Q: What does ωB97M-V/SMD//B3LYP-D4 with 12 explicit outer waters give for [Fe(NH₃)₂(H₂O)₄]³⁺(aq) (oct., spin mult. 6)?
A: The total charge on the outer waters from IAO population analysis is 0.72 e.

Task: estimate the transition-state theory on optB88-vdW//r2SCAN+rVV10 result for Mo(CO)6 adsorbed on a full inhibitor layer of 1,2,4-triazole (bound by triazole + NH2* → C2H2N3* + NH3; 3.4 per nm²) on amorphous Si3N4 with 4.3 NH2 and 4.3 NH per nm² (1.16 nm² cell, gas at 10 Pa) (remark: not checked against measurements; one patch of a glass that a learned potential made; the slab has a lower form; with estimated vibrations).
Answer: log10 θeq of the intact molecule at 250 °C, neglecting reactions -5.7

Q: What does HSE06+rVV10 on r2SCAN+rVV10 geometries give for Ti adatom on free-standing O-doped 1H-WSe₂ monolayer (one upper-face Se replaced by O) (relaxed adsorption geometry, approach from above, periodic sheet of 81 atoms)?
A: The absolute HOMO level on the vacuum scale, atom side is -4.32 eV and the lowest unoccupied level relative to vacuum on the atom side is -3.43 eV.

Task: estimate the PBEsol ΔSCF on r2SCAN geometries result for In on Hf's site next to a vacancy of O in monoclinic HfO2 [P21/c] (charge +1, on the O site with 3 Hf at 2.04 to 2.14 Å, atom: Hf with 6 O at 2.02 to 2.15 Å, 2.3 Å from the defect) (remark: such values missed their lab check, which had only other elements; the frozen core may make Hf's shifts 10 to 20% too large).
Answer: Hf 4f core-level shift (CLS) referenced to the ideal bulk crystal 0.39 eV

Q: What does r2SCAN+rVV10 give for Si-doped tetragonal Hf₀.₅Zr₀.₅O₂ (P42/nmc) with 12.5% of the cation sites substituted (0 GPa, Hf₁₄Zr₁₄Si₄O₆₄ quasirandom supercell, single configuration) (remark: the tetragonal cell is distorted, and is tetragonal only on average)?
A: The effective coordination number of silicon is 4.2, the average bond length of Si is 1.680 Å, the effective coordination number of hafnium is 6.5, the average bond length of Hf is 2.126 Å, the effective coordination number of zirconium is 6.2 and the average bond length of Zr is 2.127 Å.

Task: estimate the RPBE result for Mo [Im-3m] (under a constant hydrostatic pressure of 8 GPa, in tension along [111], other stresses relaxed, stress and strain counted from the hydrostatic state).
Answer: true stress at 15% tensile strain 26.2 GPa, true stress at 17.5% tensile strain 28.8 GPa, true stress at 20% tensile strain 31.1 GPa, true stress at 22.5% tensile strain 32.4 GPa, true stress at 25% tensile strain 32.0 GPa and true stress at 27.5% tensile strain 31.3 GPa

Q: What does rev-vdW-DF2 give for OH on Se's site in free-standing monolayer 1T-HfSe2 (remark: depends on the cell's size; one charge is never the lowest in HSE06 (negative U); such values missed their lab check)?
A: The (0/−) thermodynamic transition level above the valence band edge is 0.66 eV, the (0/−) thermodynamic transition level below the conduction band edge is -0.09 eV and the defect level ε(0/-1) with respect to the vacuum level is -5.03 eV.

Q: What does B2GP-PLYP-D3(BJ)//ωB97X-D3(BJ) give for the gas-phase dissociative electron attachment e⁻ + CuClBr → CuCl + Br⁻ (remark: not checked against measurements; the double hybrid and the other functionals disagree)?
A: The thermochemical threshold at 0 K is -1.88 eV.

Q: What does r2SCAN with semicore states give for an In atom (bonded to 5 O at 2.04 to 2.37 Å) in a-InGaZnO (In:Ga:Zn = 2:1:2) (defect-free quenched configuration #4) (remark: such values missed their lab check, which had only other elements; a learned potential made the glass)?
A: The nuclear quadrupole interaction constant C_Q(¹¹⁵In) is -143 MHz.

Q: What does r2SCAN-D4//ωB97X-D3(BJ) give for the gas-phase dissociative electron attachment e⁻ + MgCpH → MgCp⁻ + H (remark: not checked against measurements)?
A: The thermochemical threshold at 0 K is 2.16 eV.

Q: What does r2SCAN+rVV10//rev-vdW-DF2 give for CH₃(ad) on a Rh(111) slab preloaded with 1.3 acac ligands per nm² (1.57 nm² cell, acac: acetylacetonate) (remark: the same calculation in rev-vdW-DF2 missed its lab check on clean surfaces; the slab's lower magnetic state isn't used; the clean surface's cell may differ in width)?
A: The weakening of adsorption relative to the clean surface (positive if weaker) is 0.08 eV.

Q: What does r2SCAN+rVV10 give for the reaction Ge2H6(g) → GeH3* + GeH3* (dissociative adsorption) at the two atoms of one dimer (bare Si and bare Si) on (001)-(2×1) surface of Si₀.₅Ge₀.₅, hydrogen-terminated away from the reaction site (surface supercell of 2.46 nm²) (remark: one random arrangement of the alloy)?
A: The difference in zero-point energy between the transition state and the adsorbed state is 0.00 eV, the ZPE contribution to the saddle-point energy relative to the separated reactants is 0.01 eV, the change in the pre-reaction adsorption energy on including ZPE is 0.01 eV and the ZPE(product) − ZPE(separated reactants) is 0.03 eV.

Task: estimate the r2SCAN ΔSCF result for an In atom (with a share of the trapped electrons; neighbours O at 2.09, 2.12 and 2.28 Å; nearest metal Zn at 2.53 Å; 2.9 Å from the defect) at interstitial H (charge -1; as a hydroxyl; nearest metals Zn at 2.6 Å, Zn at 2.6 Å, Ga at 2.6 Å, Ga at 2.6 Å and In at 2.9 Å) in a-InGaZnO (In:Ga:Zn = 1:1:2) (remark: not checked against measurements; a learned potential made the glass; metals trap two of the electrons, and in HSE06 such forms are almost never as stable as charge +1; includes a lasting rearrangement of the glass; without the cell's charged background, about 0.2 eV higher per unit of positive charge).
Answer: In 3d XPS binding energy shift vs. the mean over In atoms in the defect-free film -0.25 eV

Q: What does ωB97M-V with measured sublimation enthalpies and rev-vdW-DF2's formation energy of the solid give for the reaction Rh(CH2CHCH2)3(g) + AlI3(g) + 3/2 H2(g) → RhAl(s) + 3 CH3CHCH2(g) + 3/2 I2(g) (remark: this method missed its lab check)?
A: The enthalpy change of the reaction at 298 K is -1.60 eV.

Q: What does r2SCAN+rVV10 give for α-quartz SiO₂(0001) with initially 9.7 Q2 silanols (OH groups) per nm², after 2.8 HCl per nm² have adsorbed (cell area 1.44 nm²) (remark: from a provisional projection)?
A: The mean H-Cl ICOHP for added H bonded to 1 Cl is -7.40 eV and the ICOBI-derived mean bond order of H–Cl bonds formed by added H having 1 Cl in the first coordination shell is 0.79.

Task: estimate the RPBE//rev-vdW-DF2 result for the reaction W(CH3)2* → W(CH3)* + CH3* on Si-terminated tetragonal WSi2(112) (remark: this method puts whole depositions too far uphill).
Answer: reaction energy for separately adsorbed reactants and products -0.84 eV

Q: What does RPBE at r2SCAN's lattice give for the Mn–B complex (Mnᵢ–B_Si) in silicon (charge +1, C3v symmetry, local vibrational mode: the only one)?
A: The harmonic vibrational frequency (64-site supercell, single k-point) is 654 1/cm.

Task: estimate the scalar-relativistic r2SCAN result for a pair of neutral Ag and Sb atoms in vacuum (lowest state identified, atoms colliding head-on, vs. initial relative kinetic energy) (remark: not checked against measurements).
Answer: r_min(E = 1 eV) 2.020 Å, r_min(E = 3 eV) 1.912 Å, r_min(E = 10 eV) 1.719 Å, r_min(E = 30 eV) 1.495 Å, r_min(E = 100 eV) 1.229 Å and r_min(E = 300 eV) 0.977 Å

Task: estimate the r²SCAN result for a Ga atom (bonded to 4 O; 3.71 Å from the defect) at an O vacancy holding two H (charge +2; as one H on metal and a hydroxyl; the missing O was bonded to 2 Ga and 1 Zn; nearest metals Ga at 1.8 Å, Ga at 1.9 Å, Zn at 2.5 Å, Zn at 3.9 Å and Ga at 3.9 Å) in a-InGaZnO₄ (remark: not checked against measurements; a learned potential made the glass; without the cell's charged background, about 0.2 eV higher per unit of positive charge; with the core hole its sign may differ).
Answer: Ga 1s binding energy shift without final-state effects, relative to the Ga average in the defect-free film -0.07 eV and defect-induced initial-state shift in the Ga 1s binding energy of the same atom -0.27 eV

Q: What does r2SCAN+rVV10 give for the reaction Mo(NtBu)2(NMe2)2 → Mo(NtBu)2(NMe2)* + NMe2* (Mo(NtBu)2(NMe2)2 = bis(tert-butylimido)bis(dimethylamido)molybdenum) on clean tungsten (110) surface (supercell area of 1.48 nm²) (remark: the saddle may be that of another motion)?
A: The Bader charge of the reacting Mo atom at the transition state is 1.30 e and the Bader charge of the reacting N atom at the transition state is -1.16 e.

Q: What does r2SCAN+rVV10 give for a freestanding ZrO₂ membrane with (010) faces and 8 cation layers, derived from the polar oIII polymorph (Pca2_1) (polar c axis, bare surfaces) (remark: not checked against measurements)?
A: The mean QTAIM charge of the cations in cation plane 1 from the surface (top and bottom averaged) is 2.58 e, the mean QTAIM charge of the cations in cation plane 2 from the surface (top and bottom averaged) is 2.67 e, the mean QTAIM charge of the cations in cation plane 3 from the surface (top and bottom averaged) is 2.68 e and the mean QTAIM charge of the cations in cation plane 4 from the surface (top and bottom averaged) is 2.68 e.

Q: What does HSE give for Hf_Ga + H near the interface of amorphous HfO₂ on amorphous InGaZnO₄ (2.9 Å into the a-InGaZnO₄ from interface 1) (remark: one site in one model; not checked against measurements)?
A: The energy change on passivation, atoms exchanged with H₂ molecules, Fermi level at midgap of amorphous InGaZnO₄ (negative if exothermic) is -1.76 eV.

Task: estimate the ωB97X-D3(BJ) result for gaseous MoCl4(OH)⁺ (singlet, cation of: tetrachloro(hydroxo)molybdenum).
Answer: max. bond angle Cl-Mo-O 164 deg

Task: estimate the r2SCAN-D4/SMD//B3LYP-D4 with no outer waters result for the aqueous conversion of [Sn(OH)2(H2O)4]²⁺ (octahedral, singlet) to [Sn(OH)2(H2O)5]²⁺ (pentagonal bipyramidal, singlet) (balanced by liquid water) (remark: not checked against measurements).
Answer: standard ΔG at 25 °C 8.3 kJ/mol